Computed values

the gas-phase ligand-exchange reaction Ni(CH2CHCH2)2 + AlCl3 → Ni(CH2CHCH2)Cl + Al(CH2CHCH2)Cl2 was studied in ωB97X-D3(BJ), where its distance between the newly bonded Ni and Cl atoms in the first product equals 2.08 angstrom, its Mayer bond order of the new Ni-Cl bond in the first product equals 0.92, its Hirshfeld charge of Ni in the first product equals 0.16 e, its r(Al–C) for the bond formed in the second product equals 1.94 angstrom, its Mayer bond order (MBO) of the newly formed Al–C bond in the second product equals 1.52 and its Hirshfeld charge of the aluminum atom in the second product equals 0.48 e.
Within ωB97X-D3(BJ), the pre-reaction complex for the gas-phase abstraction reaction NiCl<sub>2</sub> + H → NiCl + HCl (2S+1 = 2) is found to have a Ni-Cl bond length (bond that breaks during the reaction) of 2.06 angstrom, a Mayer bond order (MBO) of the Ni–Cl bond cleaved during the reaction of 1.06, a H-Cl internuclear distance for the bond formed in going from reactants to products of 2.48 angstrom and a MBO(H–Cl) for the bond formed during the reaction of 0.08.
gaseous NiCl(NH2) (name: amidochloronickel) was studied in ωB97X-D3(BJ), where its d(Ni–Cl) equals 2.114 angstrom, its d(Ni–N) equals 1.773 angstrom and its Cl–Ni–N valence angle equals 180 deg.
Within ωB97X-D3(BJ), gaseous NiCl2(thf)⁻ (doublet, anion of: dichloro(tetrahydrofuran)nickel) is found to have a Ni–Cl distance (center to ligand) of 2.229 angstrom, a d(Ni–O) of 2.227 angstrom, a θ(Cl–Ni–Cl) of 158 deg and a Cl–Ni–O valence angle of 101 deg.